According to r2SCAN+rVV10, Cs2HfI4Cl2 (No. 12) has a bulk modulus of 13 GPa. According to r2SCAN meta-GGA, Y2Pt (Pnma) has a bulk modulus of 74 GPa. According to r2SCAN meta-GGA, Zr5CTe3 (No. 62) has a bulk modulus of 53 GPa. At the r2SCAN+rVV10 level, Li2Ni12As7 (No. 174) shows a bulk modulus of 146 GPa. At the r2SCAN meta-GGA level, BaSi2Se5 (No. 122) shows a bulk modulus of 28 GPa. According to r2SCAN meta-GGA, Pd2AuIn (I4/mmm) has a bulk modulus of 154 GPa. According to r2SCAN meta-GGA, WCo2Ru (No. 63) has a bulk modulus of 250 GPa. According to r2SCAN meta-GGA, type-I clathrate germanium (No. 223) has a bulk modulus of 62 GPa. When Ge (diamond, Fd-3m) is measured, the bulk modulus is 75 GPa (300 K). According to r2SCAN meta-GGA, Re2AlGe (No. 99) has a bulk modulus of 247 GPa. At the r2SCAN meta-GGA level, Ni8Al2Si (P4/mmm) shows a bulk modulus of 198 GPa. At the r2SCAN+rVV10 level, Rb3Rh9In3Sn8 (No. 187) shows a bulk modulus of 28 GPa. At the r2SCAN meta-GGA level, Hf5MnSb3 (No. 193) shows a bulk modulus of 124 GPa. At the r2SCAN meta-GGA level, In2W2O7 (No. 14) shows a bulk modulus of 48 GPa. At the r2SCAN meta-GGA level, Cs2La2ThTi2O10 (No. 139) shows a bulk modulus of 71 GPa. At the r2SCAN+rVV10 level, CsBa8O8 (No. 65) shows a bulk modulus of 28 GPa. According to r2SCAN meta-GGA, Sr3Ru4O12 (No. 139) has a bulk modulus of 174 GPa. At the r2SCAN meta-GGA level, TaGeSb (No. 129) shows a bulk modulus of 137 GPa. According to r2SCAN meta-GGA, Rb3Y18Sn4Se17 (Cm) has a bulk modulus of 58 GPa. At the r2SCAN+U level, Cu3Ni2SbO6 (No. 12) shows a bulk modulus of 148 GPa. At the r2SCAN+rVV10 level, CaAl2As2 (No. 194) shows a bulk modulus of 66 GPa. At the r2SCAN meta-GGA level, Th2Sc2SnSiC (C2/m) shows a bulk modulus of 95 GPa. According to r2SCAN meta-GGA, NiPdCuIn (Pmmm) has a bulk modulus of 157 GPa. At the r2SCAN+rVV10 level, CaMg2AlN3 (P63mc) shows a bulk modulus of 120 GPa. According to r2SCAN meta-GGA, Zr2BeGe2SiSe (No. 129) has a bulk modulus of 117 GPa. According to r2SCAN meta-GGA, Nd3CuSiS7 (No. 173) has a bulk modulus of 72 GPa. At the r2SCAN+rVV10 level, CaPbCdF6 (P4/nmm) shows a bulk modulus of 95 GPa. At the r2SCAN meta-GGA level, Mg5PtV12O36 (No. 2) shows a bulk modulus of 55 GPa. At the r2SCAN+rVV10 level, PdRuIr2Te8 (No. 2) shows a bulk modulus of 92 GPa. According to r2SCAN meta-GGA, LiMg2Ni (No. 225) has a bulk modulus of 58 GPa. At the r2SCAN meta-GGA level, WReC (No. 186) shows a bulk modulus of 381 GPa. At the r2SCAN meta-GGA level, La2BN3 (No. 14) shows a bulk modulus of 105 GPa. At the r2SCAN+rVV10 level, ordered InSb0.25As0.75 (No. 31) shows a bulk modulus of 56 GPa.